First-principles data

r2SCAN meta-GGA gives an O atom (bonded to 1 In, 1 Ga and 1 Zn; 2.05 Å from the defect) at interstitial H (charge +1; as a hydroxyl; nearest metals Ga at 2.4 Å, In at 2.7 Å, Ga at 2.8 Å, Zn at 2.9 Å and In at 3.5 Å) in amorphous InGaZnO4 of low density (5.53 g/cm³) (remark: not checked against measurements; a learned potential made the glass; without the cell's charged background, about 0.2 eV higher per unit of positive charge; with the core hole its sign may differ) an initial-state O 1s core-level binding energy shift relative to the O average in the defect-free film of 0.04 eV and an O 1s binding energy shift in the initial-state approximation, relative to the same atom without the defect of 0.12 eV.